Formula & Symmetry & System & Method & Remark & Result \\
\hline
SnSi$_2$ & I4/mmm & - & MACE-MPA-0 (machine-learned potential) & - & average volume per atom 19.8 Å³/atom \\
cubic perovskite caesium cadmium fluoride & Pm$\bar{3}$m & biaxially strained by -2% in the (001) plane & r2SCAN & - & strain energy per atom 7.113 meV/atom; ⟨σ$_∥$⟩ (tension positive) -2.922 GPa \\
LiTaS$_3$ & R3c & - & PBE & - & volumetric mass density 4.878 g cm⁻³; avg. NN distance r$_{NN}$ 2.383 angstrom; cell length a 6.308 angstrom; length of lattice vector c 16.84 angstrom; ⟨d$_{NN}$⟩ (Ta site, 3-fold coordination) 2.345 angstrom \\
Li$_2$MgZrO$_4$ & I$\bar{4}$m2 & - & PBE0 & - & calculated band gap E$_g$ 5.47 eV \\
Fe$_7$Co & Immm & -0.5% biaxial strain parallel to (001) & PBEsol & - & average volume per atom 10.9 Å³/atom \\
Cs2NaYCl6 & Fm-3m & - & vdW-DF2 & - & Poisson's ratio (Voigt–Reuss–Hill average) 0.271; longitudinal acoustic velocity (polycrystalline average) 3.672 km s⁻¹; v$_t$ (polycrystal) 2.058 km s⁻¹; Θ$_D$ (elastic) 214.2 K \\
GaAl$_3$N$_4$ & Cm & - & PBEsol & - & ε(0) 9.0 \\
In2GaAlO6 & P-6m2 & - & LDA & - & enthalpy of formation -2.39 eV/atom \\
SnPbSSe & R3m & - & PET-OMAD-S (machine-learned potential) & - & enthalpy of formation -0.49 eV/atom \\
ZrTi3O8 & P-4m2 & -1.5% uniaxial strain along [110] & PBEsol & - & average volume per atom 12.0 Å³/atom \\
WNbGe$_2$Si$_2$ & P4mm & - & PBEsol & - & DOS within ~0.2 eV of E$_F$ 0.274 states/eV per atom \\
WSiAs & P4/nmm & - & r2SCAN & without LO-TO splitting & highest-frequency Γ mode without LO–TO splitting 444 1/cm \\
B$_2$PN & P$\bar{4}$m2 & -2.4% biaxial strain parallel to (001) & PET-OMat-S (machine-learned potential) & - & average volume per atom 8.5 Å³/atom \\
SnC$_3$O$_8$ & C2/m & - & LDA & doubtful & CBM effective mass 0.42 m0 \\
MnFePd$_3$Ni$_3$ & Pmm2 & - & PET-OMat-S (machine-learned potential) & - & lowest ω$_{opt}$(Γ) (< 0 if imaginary) 107.7 1/cm \\
Sn$_2$SSe & - & sheet, uniaxial strain of +2.4% parallel to the shortest primitive vector, no Poisson relaxation & PBE & - & lowest ω$_{opt}$(Γ) (< 0 if imaginary) -87.62 1/cm \\